First-principles data

formula; symmetry; method; result
VSbS3; Pnma; r2SCAN+rVV10; compression modulus 42 GPa
YIrGa3; P2_1/m; DFT-r2SCAN; "R at λ = 450 nm 52 %; R at λ = 550 nm 52 %; R at λ = 633 nm 51 %; R at λ = 650 nm 51 %"
KHgP3O9; P212121; DFT-r2SCAN; "K 3p electron count per atom (filled states) 6.0; normalized first moment of the occupied K 3p projected density of states about the VBM -10.29 eV; Hg 5d electron count per atom (filled states) 9.9; normalized first moment of the occupied Hg 5d projected density of states about the VBM -3.94 eV; P 3p electron count per atom (filled states) 1.1; normalized first moment of the occupied P 3p projected density of states about the VBM -5.62 eV"
C8H9N3O2; P-1; DFT-HSE06; theoretical band gap 4.27 eV